First-principles data

Calculations on RuTl2 [I4_1/amd, #141] with DFT-PBE yield an average DOS within approximately ±0.2 eV of the Fermi level of 0.668 states/eV per atom.
With DFT-PBEsol, we obtain for AgAuS [Cmcm, #63] (remark: without LO-TO splitting) a highest optical phonon frequency at Γ of 301 1/cm.
Calculations on Hf2N2O [P-1, #2] with DFT-r2SCAN yield a heat of formation of -2.48 eV per atom.
With CHGNet 0.3.0 (machine-learned potential), we obtain for FeNiB2 [Pmn2_1, #31] (uniaxial [100] strain of +1.5%) a strain-induced change in total energy of 0.814 meV/atom and a σ_uniaxial (tensile > 0) of 2.062 GPa.
Calculations on BaTiO2S [P4/mmm, #123] with DFT (LDA) yield a cell volume per atom of 15.5 A^3/atom.
With DFT-PBEsol, we obtain for InAlSb2 [I-42d, #122] ((001) plane strained biaxially by +3%) a lowest zone-center optical phonon frequency (negative if imaginary) of 46.16 1/cm.
With optB88-vdW, we obtain for PtS2 [P-3m1, #164] (uniaxial [1-100] strain of +2%) a lowest zone-center optical phonon frequency (negative if imaginary) of 282.6 1/cm.
Calculations on Ge2SiC [Cm, #8] with DFT-PBE yield a heat of formation of 0.48 eV per atom.